DFT results

Ir5 Mo1 Ti6 (No. 65) was studied in r2SCAN, where its reflectivity at 450 nm equals 57 %, its reflectivity at 550 nm equals 60 %, its reflectivity at 633 nm equals 57 % and its reflectivity at 650 nm equals 56 %. C11H13N3O8 (No. 2) was studied in HSE06, where its calculated band-gap energy equals 4.15 eV. Within r²SCAN+rVV10, Cs2 Dy1 Pu2 S6 (No. 12) is found to have a formation enthalpy of -2.01 eV/atom. Within r2SCAN, Fe2 Ga1 Si1 (No. 221) is found to have a Fe 3d PDOS at E_F (states/eV/Fe atom) of 1.24, a Ga 4s PDOS at E_F (states/eV/Ga atom) of 0.003, a Ga 4p PDOS at E_F (states/eV/Ga atom) of 0.095 and a Si 3p PDOS at E_F (states/eV/Si atom) of 0.075. Within r2SCAN, the 119Sn Mössbauer spectrum of Ba2 Sn3 (No. 64) is found to have an average isomer shift relative to CaSnO3 or SnO2 of 2.23 mm/s. Nb1 Se6 Ta2 (No. 12) was studied in r²SCAN+rVV10, where its volume-normalized absorption cross section of a small nanosphere in water (400–700 nm) equals 19 μm²/μm³ and its volume-normalized absorption cross section of a small nanosphere in water (700–1350 nm) equals 5.9 μm²/μm³. NH4LuCl4 (C2/c) was studied in r²SCAN+rVV10 shifted to the HSE06 gap, where its refractive index n at 58° from [100] (λ = 589 nm) equals 1.69, its refractive index for 589 nm light polarised parallel to the b-axis equals 1.72 and its 589 nm refractive index for polarization 25° off the c-axis equals 1.72. Bi1 Ir1 Mg2 (No. 123) was studied in r2SCAN, where its DOS(E_F) (with SOC) equals 0.32 per eV per atom. Ag1 Ba1 Ge1 Ir1 (No. 129) was studied in r2SCAN, where its Ba 5d PDOS at E_F (states/eV/Ba atom) equals 0.63, its Ir 5d PDOS at E_F (states/eV/Ir atom) equals 0.27, its Ag 4d PDOS at E_F (states/eV/Ag atom) equals 0.027, its Ge 4s PDOS at E_F (states/eV/Ge atom) equals 0.040 and its Ge 4p PDOS at E_F (states/eV/Ge atom) equals 0.22. Ge1 Ni1 V1 (No. 194) was studied in r2SCAN, where its shortest Ni–Ge distance equals 2.37 angstrom and its nearest-neighbour V–V distance equals 2.65 angstrom. Within r2SCAN, Y2Sc3Pt4 (P21/c) is found to have a mean net atomic charge of Y from Bader analysis of 1.76 e, a mean net atomic charge of Sc from Bader analysis of 1.60 e and a mean net atomic charge of Pt from Bader analysis of -2.08 e. Ba4Pd2O (I4/mmm) was studied in r2SCAN, where its free-carrier plasma frequency equals 2.75 eV, its RMS Fermi velocity equals 3.81 ×10⁵ m/s, its product of resistivity and mean free path equals 26.8 ×10⁻¹⁶ Ω m², its minimum plasma frequency equals 1.98 eV, its largest intraband plasma frequency equals 3.06 eV and its resistivity scaling figure of merit ρλ for the best axis equals 22.8 ×10⁻¹⁶ Ω m².